Computed values

When tricarbonyl(trimethylenemethane)ruthenium adsorbed on a full inhibitor layer of aniline (bound by aniline → aniline*; 1.8 per nm²) on clean Pt(111) (1.67 nm² slab cell, gas phase at 10 Pa) is calculated with transition-state theory on r²SCAN+rVV10 (remark: not checked against measurements; it binds more strongly between the inhibitors; rates may be too high at low temperature; with estimated vibrations), the log10 of the equilibrium fractional coverage by the intact molecule, ignoring reactions (250 °C) is -7.2.
When bis(cyclopentadienyl)dihydridomolybdenum adsorbed on amorphous SiO2 with a methylated surface, used as a model of SiOCH, having 2.8 Si-CH3 and 1.4 OH per square nanometer (1.45 nm² slab cell, gas phase at 10 Pa) is calculated with transition-state theory on optB88-vdW//r²SCAN+rVV10 (remark: not checked against measurements; one patch of a glass that a learned potential made; the slab may have a lower form), the log10 of the equilibrium fractional coverage by the intact molecule, ignoring reactions (250 °C) is -4.1.
We ran transition-state theory on rev-vdW-DF2//r²SCAN+rVV10 on trimethylaluminium adsorbed on a full inhibitor layer of (dimethylamino)trimethylsilane (bound by SiMe3(NMe2) + H* → SiC3H9* + C2H7N; 2.7 per nm²) on amorphous Al2O3 with 7.2 OH per nm² (1.11 nm² cell, gas at 10 Pa) (remark: not checked against measurements; one patch of a glass that a learned potential made; the slab has a lower form; with estimated vibrations) and found that its log10 of the equilibrium fractional coverage by the intact molecule, ignoring reactions (250 °C) is -9.2.
We ran transition-state theory on rev-vdW-DF2//r²SCAN+rVV10 on tricarbonyl(trimethylenemethane)ruthenium adsorbed on a full inhibitor layer of butylphosphonic acid (bound by BuPO3H2 → PC4H10O3* + ½ H2; 5.9 per nm²), less one molecule per cell, on bare Mo(110) (1.54 nm² cell, gas at 10 Pa) (remark: not checked against measurements; the reference layer relaxed to a lower form; with estimated vibrations) and found that its log10 of the equilibrium fractional coverage by the intact molecule, ignoring reactions (250 °C) is -11.2.
We ran transition-state theory on rev-vdW-DF2//r²SCAN+rVV10 on tricarbonyl(trimethylenemethane)ruthenium adsorbed on a full inhibitor layer of hexafluoroacetylacetone (enol) (bound by Hhfac → C5HO2F6* + ½ H2; 2.7 per nm²), less one molecule per cell, on bare Cu(111) (1.48 nm² cell, gas at 10 Pa) (remark: not checked against measurements; the inhibitors move aside, over an unknown barrier; with estimated vibrations) and found that its log10 of the equilibrium fractional coverage by the intact molecule, ignoring reactions (250 °C) is -7.8.
We ran transition-state theory on r²SCAN+rVV10 on trimethylaluminium adsorbed on a full inhibitor layer of butanethiol (bound by BuSH → C4H9S* + ½ H2; 5.7 per nm²) on clean Ru(0001) (1.57 nm² slab cell, gas phase at 10 Pa) (remark: not checked against measurements; with estimated vibrations) and found that its log10 of the equilibrium fractional coverage by the intact molecule, ignoring reactions (250 °C) is -8.2.
We ran transition-state theory on ωB97M-V//r²SCAN+rVV10 on H2O adsorbed on a full inhibitor layer of acetylacetone (enol) (bound by Hacac + OH* → C5H7O2* + H2O; 3.0 per nm²) on hydroxylated m-ZrO2(-111) surface (4.5 bridging OH/nm²) (1.33 nm² slab cell, gas phase at 10 Pa) (remark: r2SCAN+rVV10 missed its lab check on layers' densities and losses) and found that its log10 of the equilibrium fractional coverage by the intact molecule, ignoring reactions (250 °C) is -4.9.
When HfCl4 adsorbed on a full inhibitor layer of dichlorodimethylsilane (bound by SiMe2Cl2 + H* → SiC2H6Cl* + HCl; 2.6 per nm²) on non-crystalline Si3N4 with 4.3 surface NH2 and 4.3 surface NH per square nanometer (1.16 nm² slab cell, gas phase at 10 Pa) is calculated with transition-state theory on rev-vdW-DF2//r²SCAN+rVV10 (remark: not checked against measurements; one patch of a glass that a learned potential made; the slab has a lower form; with estimated vibrations), the log10 of the equilibrium fractional coverage by the intact molecule, ignoring reactions (250 °C) is -10.3.
We ran transition-state theory on rev-vdW-DF2//r²SCAN+rVV10 on (1-ethyl-1,4-cyclohexadiene)(ethylbenzene)ruthenium adsorbed on a full inhibitor layer of pyridine (bound by pyridine → C5H4N* + ½ H2; 4.5 per nm²), less one molecule per cell, on clean (100) surface of TiN (1.78 nm² slab cell, gas phase at 10 Pa) (remark: not checked against measurements; its electronic state is in doubt; with estimated vibrations) and found that its log10 of the equilibrium fractional coverage by the intact molecule, ignoring reactions (250 °C) is -10.8.
When H2O adsorbed on a full inhibitor layer of acetic acid (bound by AcOH → C2H3O2* + ½ H2; 7.4 per nm²) on clean W(110) (1.48 nm² slab cell, gas phase at 10 Pa) is calculated with transition-state theory on optB88-vdW//r²SCAN+rVV10 (remark: r2SCAN+rVV10 missed its lab check on layers' densities and losses), the log10 of the equilibrium fractional coverage by the intact molecule, ignoring reactions (250 °C) is -10.1.
When aniline adsorbed on Si(100)-2×1 fully covered by H–Si–Si–NH2 dimers with the same orientation along the row (1.18 nm² slab cell, gas phase at 10 Pa) is calculated with transition-state theory on HSE06-D3(BJ)//r²SCAN+rVV10 (remark: not checked against measurements), the log10 of the equilibrium fractional coverage by the intact molecule, ignoring reactions (250 °C) is -6.5.
When methoxo(methyl)bis(methylcyclopentadienyl)hafnium adsorbed on a full inhibitor layer of butanethiol (bound by BuSH + OH* → C4H9S* + H2O; 3.3 per nm²) on amorphous HfO2 with 6.7 OH per nm² (1.19 nm² cell, gas at 10 Pa) is calculated with transition-state theory on ωB97M-V//r²SCAN+rVV10 (remark: not checked against measurements; one patch of a glass that a learned potential made; with estimated vibrations), the log10 of the equilibrium fractional coverage by the intact molecule, ignoring reactions (250 °C) is -3.7.
We ran transition-state theory on r²SCAN+rVV10 on Mo(C6H6)2 adsorbed on AlN(0001) slab in which three of every four top aluminum atoms carry NH2 and the fourth carries NH3 (1.00 nm² slab cell, gas phase at 10 Pa) (remark: not checked against measurements; a structure isn't fully relaxed; the polar slab has an unscreened field) and found that its log10 of the equilibrium fractional coverage by the intact molecule, ignoring reactions (250 °C) is -7.1.
We ran transition-state theory on optB88-vdW//r²SCAN+rVV10 on HfCl4 adsorbed on a full inhibitor layer of acetylacetone (enol) (bound by Hacac + OH* → C5H7O2* + H2O; 3.1 per nm²) on a-Ta2O5 slab with 4.7 surface OH per nm² (1.27 nm² slab cell, gas phase at 10 Pa) (remark: not checked against measurements; one patch of a glass that a learned potential made; the slab has a lower form; with estimated vibrations) and found that its log10 of the equilibrium fractional coverage by the intact molecule, ignoring reactions (250 °C) is 0.0.